Calculated properties

With HSE06 (relaxed in HSE06) + transition-state theory with r2SCAN prefactors, we obtain for interstitial H in amorphous In-W-Zn oxide (In:W:Zn = 3:1:2) (155-atom sample no. 1) (remark: a learned potential made the glass; the activation energy is too high, to judge by measurements on In-Ga-Zn oxides) an activation energy of the defect's diffusivity (charge +1, 100 to 400 °C) of 1.00 eV and a log10 of the diffusivity's Arrhenius prefactor in cm²/s (charge +1, 100 to 400 °C) of -1.9.

Calculations on Zn on Al's site next to a vacancy of N in wurtzite AlN in P63mc (charge -2, atom: Zn with 3 N at 2.07 to 2.20 Å and 1 Al at 2.62 Å, part of the defect) with HSE06 ΔSCF on r2SCAN geometries (remark: such values missed their lab check, which had only other elements) yield a core-level Zn 2p binding-energy shift (relative to Zn on Al's site at charge -1) of -0.52 eV.

Calculations on an O atom (bonded to 1 In and 2 Ga; to 2 Ga without the defect; 3.09 Å from the defect) at interstitial H (charge -1; as a hydroxyl; nearest metals Ga at 2.4 Å, In at 2.6 Å, Ga at 2.6 Å, Ga at 2.9 Å and In at 3.2 Å) in indium gallium oxide (amorphous, 1 In per 5 Ga) with HSE06 on r2SCAN geometries (remark: such values missed their lab check; a learned potential made the glass; metals trap two of the electrons, and in HSE06 such forms are almost never as stable as charge +1; includes a lasting rearrangement of the glass) yield a quadrupole coupling C_Q of ¹⁷O of 5.47 MHz.

Calculations on S on O's site next to Zr on Hf's site in monoclinic HfO2 in P21/c (in its lowest form at each charge) with HSE06 (remark: its two charges lie on unlike sites or axes; not checked against measurements) yield a transition level above valence band (0/-1) of 5.29 eV, a pressure coefficient of the transition level's height above the valence band (0/-1) of 15 meV/GPa and a pressure coefficient of the transition level's depth below the conduction band (0/-1) of -15 meV/GPa.

Calculations on an O vacancy in the interfacial region between an amorphous Al$_2$O$_3$ film and the ZnO(11$\bar{2}$0) substrate (0.5 Å into the amorphous Al2O3 from interface 1, at a site bonded to 2 Al + 1 Zn) with r2SCAN (remark: one site in one model; one charge is only metastable; a lower structure may be missing; the same calculation in HSE06 missed its lab check) yield a transition level above valence band of ZnO (+2/0) of 2.49 eV.

With RPBE//rev-vdW-DF2, we obtain for the reaction 3 MoBr4(g) + SiHCl3(g) + 11/2 H2(g) → Mo3Si(s) + 3/2 Br2(g) + 9 HBr(g) + 3 HCl(g) (remark: this method missed its lab check, putting depositions too far uphill) an electronic reaction energy of 5.45 eV, a reaction free energy with each gas at 1 bar (200 °C) of 2.98 eV, a reaction free energy with each gas at 1 bar (300 °C) of 2.49 eV and a reaction free energy with each gas at 1 bar (400 °C) of 2.02 eV.

With binary-encounter-Bethe (BEB) theory on Hartree-Fock orbitals with an ωB97M-V threshold, we obtain for gaseous Mo(C6H6) (name: (benzene)molybdenum) (remark: not checked against measurements) an electron-impact ionization rate coefficient (Maxwellian electrons, kT = 2 eV) of 3.8e-15 m³/s.

Calculations on gaseous RhMe(CO)4 (name: tetracarbonyl(methyl)rhodium) with G0W0@ωB97X-D3(BJ)//ωB97X-D3(BJ) (remark: not checked against measurements) yield a binding energy of occupied level 1 (counted from the highest, with levels of like energy grouped) of 8.7 eV, a binding energy of occupied level 2 (counted from the highest, with levels of like energy grouped) of 10.3 eV, a binding energy of occupied level 3 (counted from the highest, with levels of like energy grouped) of 10.4 eV, a binding energy of occupied level 4 (counted from the highest, with levels of like energy grouped) of 13.8 eV, a binding energy of occupied level 5 (counted from the highest, with levels of like energy grouped) of 15.5 eV and a binding energy of occupied level 6 (counted from the highest, with levels of like energy grouped) of 16.0 eV.

Calculations on the bond scission of adsorbed BH$_3$ that gives BH$_2$* and H* on rhodium (100) with r2SCAN+rVV10//rev-vdW-DF2 (remark: the same calculation in rev-vdW-DF2 missed its lab check) yield an activation barrier from the adsorbed reactant of 0.01 eV and an energy of the transition state relative to the gas-phase reactant of -3.26 eV.

Calculations on a Ga atom (bonded to 4 O; 3.12 Å from the defect) at an O vacancy (charge +2; the missing O was bonded to 1 In and 3 Ga; nearest metals Ga at 2.1 Å, Ga at 2.2 Å, Ga at 2.3 Å, In at 2.5 Å and Ga at 3.1 Å) in a-InGaZnO (In:Ga:Zn = 1:4:1) with r2SCAN (remark: not checked against measurements; a learned potential made the glass; includes a lasting rearrangement of the glass; without the cell's charged background, about 0.2 eV higher per unit of positive charge; with the core hole its sign may differ) yield an initial-state Ga 1s binding-energy shift (relative to its element's mean in the defect-free film) of 0.37 eV and an initial-state Ga 1s binding-energy shift (relative to the same atom without the defect) of 0.22 eV.

Calculations on an O atom (of a hydroxyl; neighbours Ga at 1.86 Å (which has 4 O), Ga at 1.95 Å (5 O); H at 1.009 Å; 1.01 Å from the defect) at an O vacancy holding two H (charge +2; as one H on metal and a hydroxyl; the missing O was bonded to 3 Ga; nearest metals Ga at 1.7 Å, Ga at 2.1 Å, Ga at 2.9 Å, Ga at 3.3 Å and Ga at 3.4 Å) in amorphous Ga2O3 with r2SCAN ΔSCF (remark: a learned potential made the glass; without the cell's charged background, about 0.2 eV higher per unit of positive charge) yield a core-level O 1s binding-energy shift (relative to its element's mean in the defect-free film) of 1.39 eV.

Calculations on the three-step Ru(CO)$_5$/SiCl$_4$/H$_2$ thermal ALD process for RuSi on Ru/Si-terminated RuSi(110) (CsCl structure) (doses: 10 Pa for 2 s then 100 Pa for 10 s then 100 Pa for 10 s, with 5 s purges) with a mean-field microkinetic model on optB88-vdW//rev-vdW-DF2 (worse than guessing on published processes) (remark: this model missed its lab check; growth from the precursor alone may be false; the model has no sink for the precursor's carbon, so any that stays limits growth; unlimited, CVD-like growth from an endless supply of gas, off the film's composition, with solid SiO2 favoured) yield a net Ru growth per cycle (100 °C) of 1.8 atoms/nm² and a net Si growth per cycle (100 °C) of 0.053 atoms/nm².

With r2SCAN+rVV10, we obtain for wurtzite Zn$_{0.67}$Mg$_{0.33}$O doped with Sc (8.33% of cation sites), charge-compensated by cation vacancies (4.17% of cation sites) (stress-free, one quasi-random Zn26Mg16Sc4O48 cell) (remark: not checked against measurements) a static permittivity perpendicular to c (at fixed strain) of 7.36 and a static permittivity along c (at fixed strain) of 13.09.

Calculations on NH$_3$-assisted hydrolysis of the Ge–Ge bond in the germanium cluster model GeH(GeH$_3$)(OH)-GeH$_3$ in aqueous solution (3 further explicit waters, etchant at 1 mol/L, associative path) with LC-ωPBE-D3(BJ)/SMD//B3LYP-D4 (remark: this method missed its lab check; ωB97M-V's barriers for Ge and SiGe are far above those from measured etch rates) yield a Gibbs energy barrier at 25 °C (largest rise from the reactants or any minimum reached first) of 118.1 kJ/mol and a log10 of the Eyring rate per bond in s⁻¹ (25 °C, 1 mol/L of etchant) of -7.9.

With PBEsol on HSE06 geometries, we obtain for interstitial H next to interstitial H in α-quartz GeO2 in P3121 (charge +1, spin 1/2, about C1 symmetry, nucleus: Ge with 4 O at 1.73 to 1.74 Å, 3.3 Å from the atom with the most spin) (remark: this charge is never the stable one) a quadrupole coupling eQVzz/h of ⁷³Ge of 8.83 MHz and a net spin on the atom (in its Voronoi cell) of 0.017 electrons.

With r2SCAN with half a core hole, we obtain for an O atom (neighbours Zn at 2.08 Å (which has 4 O), In at 2.15 Å (6 O), In at 2.18 Å (6 O), In at 2.23 Å (6 O); 2.7 Å from the defect) at an O vacancy (charge +2; the missing O was bonded to 1 Ga and 3 Zn; nearest metals Zn at 2.4 Å, Zn at 2.5 Å, Zn at 2.6 Å, Ga at 2.7 Å and In at 3.1 Å) in amorphous In-Ga-Zn oxide (In:Ga:Zn = 3:2:1) (1 eV broadening, energy scale calibrated to ZnO's measured peak) (remark: not checked against measurements; a learned potential made the glass) a peak cross-section of the O K-edge absorption (1st of 2 peaks) of 1.28 Mb and a peak cross-section of the O K-edge absorption (2nd of 2 peaks) of 0.83 Mb.